Simulation summary

the aqueous reaction H2O + Si(OH)3(CH2SiH3) → SiH3(CH3) + Si(OH)4, undissociated molecules at 1 mol/L in pure water, no explicit solvent | ωB97M-V/C-PCM//B3LYP-D4 (remark: checked against only a few measurements) | ΔG at 25 °C: -101.7 kJ mol⁻¹
N2O adsorbate on a clean TiSi2(001) substrate (C54 phase), non-dissociative adsorption, θ = 0.64 nm⁻² | r2SCAN+rVV10 (remark: the thin slab distorts; the surface is metastable, as it has a lower form; at best metastable, as a reacted form is lower in r2SCAN+rVV10) | length of the shortest adsorbate-to-surface N-Ti bond: 2.05 angstrom | length of the shortest adsorbate-to-surface O-Ti bond: 1.92 angstrom | length of the shortest adsorbate-to-surface N-Si bond: 1.77 angstrom | maximum change in N–N bond length upon adsorption: 0.290 angstrom | largest Δd(N-O) on adsorption: 0.205 angstrom
clean m-ZrO2(-111), C atom (bonded to 3 H and N; one of 2 alike) of intact adsorbed SiMe3(NMe2), areal coverage of 0.75 per square nanometer | r2SCAN+rVV10 | shortest C–H bond length: 1.09 angstrom | C-H bond length (max): 1.10 angstrom | interatomic distance between bonded C and N atoms: 1.49 angstrom | vertical distance above the highest heavy atom of the adsorbate-free surface: 2.3 angstrom
InAl7N8 (Cm), interstitial O, an ordered alloy | r2SCAN with HSE06 band edges (remark: a lower state may be missing; a further charge may be stable) | maximum stable charge state: 1 e | lower end of the stable charge-state range: -2 e
monoclinic ZrO2, space group P21/c, doped with magnesium (3.12% of cation sites) and containing 1.56% compensating oxygen vacancies, in-plane cell vectors of the polar phase's (111) plane scaled by +2% biaxial strain, own orientation of lowest energy, one special quasi-random Zr31MgO63 cell | DFT-LDA (remark: not checked against measurements) | shortest lattice parameter of the pseudocubic cell: 4.924 angstrom | intermediate edge length of the pseudocubic cell: 5.076 angstrom | length of the longest pseudocubic cell edge: 5.289 angstrom
gas-phase reaction Co(MeCp)2 + H2O → Co(MeCp)(OH) + MeCpH | PBE0-D3(BJ) (remark: a ground state's spin is unsure) | imaginary frequency of the transition state (absolute value): 1101 cm⁻¹ | breaking O-H bond length in the transition state: 1.329 angstrom | breaking Co-C bond length in the transition state: 3.028 angstrom | interatomic distance between carbon and hydrogen in the transition state, for the bond that forms: 1.302 angstrom | interatomic distance between cobalt and oxygen in the transition state, for the bond that forms: 1.883 angstrom
amorphous organosilicate dielectric (SiCOH) containing one -CH3 group per silicon atom (simulated as Si22C22O33H66), one HF molecule, at one cell's lowest site, centred 2.32 Å from the nearest atom of the undisturbed glass, closest contacts H to O 1.62 Å and F to H 2.47 Å, at rest | r2SCAN+rVV10 (remark: the glass is a bond-switching model) | highest harmonic frequency of the guest (host atoms fixed): 3360 cm⁻¹ | 2nd highest guest harmonic frequency in the frozen-host approximation: 860 cm⁻¹ | 3rd highest harmonic eigenfrequency of the guest with the glass immobilised: 730 cm⁻¹ | 4th highest harmonic vibrational wavenumber of the guest in the rigid glass: 190 cm⁻¹ | 5th highest harmonic vibrational wavenumber of the guest in the rigid glass: 90 cm⁻¹ | 6th highest harmonic vibrational wavenumber of the guest in the rigid glass: 70 cm⁻¹
AlHI2(a) → AlHI(a) + I(a) on CoAl(110)-Al/Co | harmonic transition-state theory on r2SCAN+rVV10//rev-vdW-DF2 (remark: the same calculation in rev-vdW-DF2 missed its lab check on barriers; the barrier may be too low, as DFT didn't follow the whole path; the slab's lower magnetic state isn't used) | base-10 logarithm of the per-site reverse rate constant in s⁻¹ at 300 °C and unit coverages: 5.0 | log10 of the reactive sticking probability at 300 °C: 0.0
wurtzite AlN containing 25 at.% yttrium relative to total cations, zero stress, single Al36Y12N48 SQS, homogeneous polarization switching via the nonpolar h-BN-like phase | r²SCAN | ½ΔP on switching, c-axis component: 112.2 μC/cm2
the gas-phase dissociative electron attachment e⁻ + SiF(NH2)2 → SiF(NH2) + NH2⁻ | PBE0-D3(BJ)//ωB97X-D3(BJ) (remark: not checked against measurements) | minimum energy thermochemically required for the reaction at 0 K: 2.04 eV
gaseous MnO(OH), name: hydroxooxomanganese | ωB97M-V//ωB97X-D3(BJ) (remark: spin-contaminated) | O 2p contribution to the hole orbital after ionisation without geometry relaxation: 88 % | Mn 3d contribution to the hole orbital after ionisation without geometry relaxation: 10 % | root-mean-square radius of the orbital emptied on vertical ionisation: 1.2 angstrom
electron-induced loss of a singly charged hydrogen cation from gas-phase SiH3(NiPr2) leaving neutral SiH2(NiPr2) and 2 free electrons | B2GP-PLYP-D3(BJ)//ωB97X-D3(BJ) (remark: not checked against measurements) | minimum energy thermochemically required for the reaction at 0 K: 17.26 eV